Calculated properties

Crystal  Symmetry  Case  Functional  Remark  Result
Pd on Ru's site in amorphous Ru46W28N26  -  mean over sites  DFT (r2SCAN)  not checked against measurements; a learned potential made the glass; only 1 site gave a value; sites were chosen for an easy hop of the host's atom  energy gained on bringing a Ru vacancy from far away to a neighbouring site 0.37 eV
bixbyite In2O3  -  N-Mo pair (NO–MoIn), charge +1, spin 1/2, on the In site with 6 O at a mean 2.19 Å, about C1 symmetry, nucleus: Mo with 1 N at 1.76 Å and 5 O at 1.99 to 2.21 Å, part of the defect and with the most spin  r2SCAN on HSE06 geometries  transition-metal guests' couplings missed their lab check; the orbital term is left out, and may be large  isotropic hyperfine coupling constant a_iso of ⁹⁵Mo 94.1 MHz; molybdenum-95 axial hyperfine coupling b (A∥ = a + 2b) 29.6 MHz
interstitial O near the interface of SiO2 on Si0.5Ge0.5(001) strained to Si  -  0.8 Å into the Si0.5Ge0.5 from interface 2, bonded to 2 Si at charge 0, bonded to 2 Si at charge -2, Fermi level at the VBM of Si0.5Ge0.5, against O2 molecules  HISS  one site in one model; its rebonding leaves an atom further out short of a bond; its depth differs with its charge; not checked against measurements  E_f (q = -1) -1.34 eV; E_f (q = -2) -0.27 eV
Ge-terminated Si(001)-2×1, otherwise clean  -  reaction CH2* → CH* + H* (decomposition of an adsorbed fragment; the group's H moves to a surface Ge atom that is three or more bonds from its site) bridging neighbouring atoms of two dimers in one row (Ge and Ge), periodic cell with a 2.36 nm² cross section  transition-state theory on RPBE//r2SCAN+rVV10  r2SCAN+rVV10 missed its lab check on barriers; a state with two lone dangling bonds may have a lower, spin-polarized form; the surface rearranged as it relaxed  common logarithm of the barrier-crossing rate coefficient in s⁻¹ at 400 °C -3.5; common logarithm of the barrier-crossing rate coefficient in s⁻¹ at 600 °C 0.4; common logarithm of the barrier-crossing rate coefficient in s⁻¹ at 800 °C 2.8; common logarithm of the barrier-crossing rate coefficient in s⁻¹ at 1000 °C 4.5
F-43m BAs containing 5.7×10²⁰ cm⁻³ of Si_B defects (1.56% of B sites)  -  neutral dopants in a periodic supercell, undoped r2SCAN lattice parameters  DFT (r2SCAN)  not checked against measurements  spin–orbit coupling (SOC) contribution to the Fermi level position above the conduction band bottom for rigid-band filling of the pure host to the same electron density -0.001 eV
cubic Dy2O3  -  Dy-site Mg (MgDy), site 8a, first coordination shell 6 × O, average site–O distance 2.28 Å  DFT (r2SCAN)  this charge state isn't settled  minimum Mg–O interatomic distance in charge state +3 1.99 Å; off-center displacement of Mg (charge state +3) 0.48 Å
the gas-phase ligand exchange AlF3 + SiH(CH3)3 → AlHF2 + SiF(CH3)3  -  -  r2SCAN-D4//ωB97X-D3(BJ)  not checked against measurements  298 K reaction enthalpy 11.8 kJ mol⁻¹
2H-MoSe2 (P63/mmc) with a substitutional W_Mo density of 6.7×10²⁰ cm⁻³ (4.17% of the Mo sublattice)  -  periodically doped bulk layered solid, neutral dopants, cell held at the pristine r2SCAN+rVV10 size and shape, no spin-orbit interaction  LAK on r2SCAN+rVV10 geometries  not checked against measurements  number of delocalized host-band carriers per dopant atom 0.00
baddeleyite (ZrO2)  -  Ti-C pair (TiZr–CO), charge +1, spin 1/2, on the O site with 3 Zr at a mean 2.09 Å, about C1 symmetry, nucleus: Zr with 6 O at 2.04 to 2.28 Å and 1 C at 2.69 Å, 2.69 Å from the atom with the most spin  hybrid DFT (HSE06)  hardly checked against measurements for such a metal; this charge is never the stable one; the isotropic part is numerically unsure by about 3 MHz; the isotropic part lacks core polarization  ⁹¹Zr principal hyperfine coupling constant of smallest magnitude -5.88 MHz; ⁹¹Zr hyperfine interaction tensor eigenvalue of second-largest magnitude -6.23 MHz; largest-magnitude principal value of the ⁹¹Zr hyperfine tensor -12.5 MHz
aqueous cleavage of the Si-Si bond of SiH3-SiH3 (a cluster model of silicon) by water  -  no extra explicit waters, [etchant] = 1 mol/L, direct path with no adduct formed  DLPNO-CCSD(T)/CBS//B3LYP-D4 plus ωB97M-V/SMD solvation  this method missed its lab check  relative free energy of the transition state with respect to the separated reactants, Si-O forms, Si-Si breaks and H transfers, 25 °C 186.3 kJ mol⁻¹; Gibbs free energy of the product complex relative to the separated reactants at 25 °C -52.9 kJ mol⁻¹
β-Ga2O3  C2/m  Li on Ga's site next to N on O's site, charge +2, spin 1/2, on the Ga site with 4 O at a mean 1.84 Å and the O site with 3 Ga at a mean 1.87 Å, about C1 symmetry, nucleus: Ga with 3 O at 1.80 to 1.86 Å and 1 N at 2.06 Å, 2.06 Å from the atom with the most spin  hybrid DFT (HSE06)  the isotropic part lacks core polarization  smallest-magnitude principal value of the ⁶⁹Ga hyperfine tensor -5.19 MHz; ⁶⁹Ga A-tensor eigenvalue of intermediate magnitude -12.0 MHz; largest-magnitude principal value of the ⁶⁹Ga hyperfine tensor 14.1 MHz
pristine Ag(111)  -  ordered monolayer of the phosphonic acid C12H27O3P (R-PO(OH)2 → RPO3* + H2, R = dodecyl), 2-molecule cell, 3.97 molecules/nm²  rev-vdW-DF2  not checked against measurements  energy change per molecule on reaction of the gas with the uncoated surface (negative if energy is released) -0.61 eV; reaction energy per unit area relative to the uncoated surface and gas-phase molecules (negative = favorable) -2.4 eV/nm²; work function of the surface without the monolayer 4.80 eV
tetragonal VAl3  No. 139  D0₂₂, (001)[010] shear, other stress components relaxed  DFT (r2SCAN)  -  lowest phonon frequency at 14% shear strain (small-supercell wavevectors, translational modes excluded, negative if imaginary) 3.39 THz; lowest phonon frequency at 21% shear strain (small-supercell wavevectors, translational modes excluded, negative if imaginary) 0.41 THz
one Sn atom on free-standing monolayer 1T-TiS2 with one S vacancy in the upper face  -  at its deepest site  r2SCAN+rVV10  the spin state depends on the k-mesh  m_Hirshfeld(Sn) 0.00 Bohr magnetons; total magnetic moment 3.91 Bohr magnetons
hydroxylated (-111) face of monoclinic-phase HfO2 with singly coordinated OH at 2.3 nm⁻² and bridging OH at 2.3 nm⁻²  -  band of the antisymmetric Hf-O stretch of O bonded to three Hf and Mo (mixed with the symmetric Mo-F stretch of F bonded to Hf and Mo; the 2nd highest in wavenumber of 3 such; one mode per cell) at the reacting site after the step O-MoF5* + H2O → O-MoF4(OH)* + HF (earlier: MoF6 binds at O-H and loses F as HF), lateral cell size 1.3 nm²  DFT-PBEsol  not checked against measurements; other bonds also changed, which the equation doesn't show; the product may have lower forms  integrated IR absorption intensity per cell, polarised along the surface normal 2.3 km/mol
4H-SiC  -  Si-site Pt (PtSi), 4H polytype, charge -1, spin 3/2, on the hexagonal site of Si, about C3v symmetry, nucleus: Pt with 4 C at 2.07 to 2.09 Å, part of the defect and with the most spin  hybrid DFT (HSE06)  transition-metal guests' couplings missed their lab check; much of the isotropic part may be the PAW potential's error; the orbital term is left out, and may be large  isotropic ¹⁹⁵Pt hyperfine coupling constant A_iso -513 MHz
a-In–Ga–Zn–O with cation ratio In:Ga:Zn = 2:3:1  -  O atom (bonded to 1 In and 2 Ga; 3.28 Å from the defect) at an O vacancy (charge 0; the missing O was bonded to 1 In and 2 Ga; nearest metals Ga at 1.6 Å, In at 1.7 Å, Ga at 2.8 Å, Ga at 3.2 Å and Ga at 3.6 Å)  DFT (r2SCAN)  not checked against measurements; a learned potential made the glass; includes a lasting rearrangement of the glass; with the core hole its sign may differ  O 1s BE shift (initial state only) vs. mean O BE of the defect-free film 0.41 eV; change in the atom's initial-state O 1s binding energy on introducing the defect 0.44 eV
otherwise uncovered (110) surface of GaAs  -  reaction H* + H* → H2(g) (recombinative desorption) at two bonded surface atoms (Ga-H and Bi-H), 1.35 nm² slab cell  RPBE//r2SCAN+rVV10  not checked against measurements  ΔE to the non-interacting products (reaction energy) -0.80 eV; ΔE_rxn (adsorbed products, before desorption) -0.71 eV; energy of desorption of the gaseous product -0.09 eV
a-InGaZnO4 terminated by OH at an areal density of 6.9 nm⁻²  -  band of the bend of OH bonded to two Zn (mixed with the bend of OH bonded to Ga and In; the lower in wavenumber of 2 such; one mode per cell) at the reacting site after the step O-SiH2(NEt2)* + H2O → O-SiH2(OH)* + HNEt2 (earlier: SiH2(NEt2)2 binds at O-H and loses NEt2 as HNEt2), lateral cell size 1.2 nm²  rev-vdW-DF2  such values missed their lab check in r2SCAN+rVV10; one small patch, and a learned potential made the glass; the product may have lower forms  harmonic frequency 679 cm^-1
polar Pca2₁ HfO2 with cation-site fractions of 6.25% Mg and 6.25% W  -  cell and ions relaxed to zero stress, single Hf28Mg2W2O64 SQS cell  r2SCAN+rVV10  -  one third of the trace of the static dielectric tensor at fixed strain 21.9; long-axis (a) static dielectric constant, strain-clamped 19.3; static dielectric constant along b at fixed strain 23.7; low-frequency dielectric constant along [001], the polar axis, at constant strain 22.8
α-cristobalite SiO2(101) with a single-silanol density of 4.9 nm⁻²  -  band of the umbrella of CH3 bonded to N (one mode per cell) at the reacting site after the step O-HfCl3* + MeNH2 → O-HfCl2(NHMe)* + HCl (earlier: HfCl4 binds at O-H and loses Cl as HCl), lateral cell size 1.6 nm²  DFT-PBEsol  not checked against measurements; another conformer than in r2SCAN+rVV10; the product may have lower forms  integrated IR absorption intensity per cell, polarised along the surface normal 0.3 km/mol
thermal ALD TiSi2 from TiI4 + Si2H6 (in that order) on Si/Ti-terminated C54-TiSi2(131), a < b < c convention  -  doses: 10 Pa for 2 s then 100 Pa for 10 s, with 5 s purges  a mean-field microkinetic model on RPBE//rev-vdW-DF2 (worse than guessing on published processes)  this model missed its lab check; some by-products' volatility is assumed; saturation is unsure, as dense layers rebuild the surface  T_min of the ALD window (scan range 50–400 °C) 250 °C
CH3CHO adsorbate on Ir(100)  -  -  detailed balance with unit sticking on r2SCAN+rVV10//rev-vdW-DF2  the same calculation in rev-vdW-DF2 missed its lab check on binding energies; some starts fell apart, so it may be short-lived  log10(k_des/s⁻¹) at 200 °C 3.3; log10(k_des/s⁻¹) at 300 °C 5.7; log10(k_des/s⁻¹) at 400 °C 7.5
Si2N2O  Cmc21  interstitial S, in the lowest form on its migration path  DFT (r2SCAN)  a rival form or path lies close; not checked against measurements  P_min (q = 0), lowest principal value of the elastic dipole tensor P_ij (P > 0 for expansion) 3.5 eV; P_2 (q = 0), elastic dipole tensor eigenvalue with P_1 ≤ P_2 ≤ P_3 (positive for expansion) 6.3 eV; largest eigenvalue of the defect force-dipole tensor at charge 0 (positive when the defect expands the lattice) 7.8 eV
CoCl2(10-14) with a single CoCl2 unit added  -  reaction Co(HCOO)* + Cl* + HCOOH(g) → Co(HCOO)2* + HCl(g) at the added Co atom (originally bonded to 4 Cl), lateral cell area of 1.49 nm²  rev-vdW-DF2//r2SCAN+rVV10  not checked against measurements; its electronic state is in doubt  reaction energy of the ligand's uptake 0.04 eV
amorphous In-Zn-O with In:Zn = 1:5  -  Zn atom (bonded to 4 O at 1.94 to 2.03 Å) (the 3rd highest in coupling of 3 such), defect-free, melt-quenched sample 6  DFT (r2SCAN)  such values missed their lab check; a learned potential made the glass  ⁶⁷Zn C_Q 12.4 MHz; electric field gradient asymmetry parameter 0.70
H3PO4 attack on the Hf-O bond of the cluster Hf(OH)3-OY(OH)2(H2O) representing doped or mixed HfO2, aqueous phase  -  explicit solvation by 3 further H2O, 1 mol dm⁻³ etchant, mechanism in which the metal first coordinates the new ligand  ωB97M-V/SMD//B3LYP-D4  this method missed its lab check; includes the metal's uptake of water; the metal may hold too few waters; forms with a further bridge, which can be much lower, were left out  complexation free energy at 25 °C (reactant complex minus separated reactants) -154.8 kJ mol⁻¹; first transition-state free energy referenced to the reactants at infinite separation (hafnium–oxygen bond formation, 25 °C) -129.6 kJ mol⁻¹; free-energy difference at 25 °C (first intermediate, with the bond intact and a non-water entering group attached to the metal, minus separated reactants) -196.1 kJ mol⁻¹; G(INT2) − G(separated reactants) at 25 °C (bond intact, new non-aqua ligand on the metal) -164.7 kJ mol⁻¹; free energy of the third transition state (Hf-O bond breaking) with respect to the isolated reactants at 25 °C -154.3 kJ mol⁻¹; Gibbs free energy of the product complex relative to the separated reactants at 25 °C -159.0 kJ mol⁻¹
wz-ZnO with a cation-site Ca concentration of 8.33%  -  (0001) film, equibiaxial strain +1%, one SQS realization (Zn44Ca4O48), lowest unconstrained path found for polarization switching in 48 f.u.  DFT (r2SCAN)  not checked against measurements  activation barrier for ferroelectric switching 50.0 meV per formula unit
an O vacancy with added H near the interface of orthorhombic Hf0.5Zr0.5O2(100) on amorphous SiO2  -  5.9 Å into the orthorhombic Hf0.5Zr0.5O2 from interface 1  hybrid DFT (HSE06)  one site in one model  total spin moment in charge state +1 0.00 Bohr magnetons; minimum bond length at the H atom (H–Zr bond), charge state +1 2.122 Å; intrinsic atomic orbital (IAO) partial charge of H in charge state +1 -0.36 e
one N2 molecule on free-standing monolayer h-BN with a 16-atom hole (four rings, fused as in pyrene) whose 10 rim atoms each carry one H  -  the relaxed defect's two sides differ, and one is called the upper  r2SCAN+rVV10  r2SCAN+rVV10 missed its lab check on the few such cases measured  adsorption energy E_ads (upper-face physisorbed state, negative if bound) -0.120 eV
initially bare hexagonal La2O3(0001), after adsorbing 5.8 HBr per nm²  -  removal of one surface atom as H2O(g), 1.20 nm² cell  HSE06//r2SCAN+rVV10  not checked against measurements; a rebuilt layer, which a real surface needn't reach; an upper bound  ΔE_removal at the most favorable site found, with any ligands drawn from the surface 0.70 eV
Pt2Si  I4/mmm  free-standing 1.43 nm thick (112) film, 7 atomic layers  DFT (r2SCAN)  not checked against measurements  energy ΔE above the bulk crystalline phase (T = 0 K) 0.206 eV per atom; energy relative to bulk, normalised to the nominal surface area (T = 0 K) 1.52 J/m²